Crystal & Space group & Case & Functional & Result \\
\hline
W3MoS2Se6 & P3m1 & -1.6% biaxial strain in the (0001) plane & LDA & electron effective mass m* 0.58 m0 \\
lanthanum titanium scandium oxide (La2TiScO6) & P4/mmm & - & r²SCAN & density of states within about 0.2 eV of the Fermi energy 0.300 states/eV per atom \\